Compound	Space group	Functional	Result
lithium thallium uranium selenide LiTlUSe$_3$	Cmcm	r²SCAN+rVV10	number of electrons in occupied 6s states per Tl atom 1.9; Tl 6s-band center vs. VBM (occupied states) -4.72 eV; number of electrons in occupied 6p states per Tl atom 0.9; number of electrons in occupied 6d states per U atom 2.4; number of electrons in occupied 5f states per U atom 2.9; U 5f-band center vs. VBM (occupied states) -0.68 eV
Ti8C5	R-3m	r2SCAN meta-GGA	number of electrons in occupied 3d states per Ti atom 2.8; normalized first moment of the occupied Ti 3d projected density of states about E$_F$ -2.26 eV; number of electrons in occupied 2p states per C atom 3.4; normalized first moment of the occupied C 2p projected density of states about E$_F$ -3.33 eV